DFT results

We ran PBEsol on Ag2MgO2Se2Sr2 [I4/mmm] and found that its average volume per atom is 17.9 A^3/atom.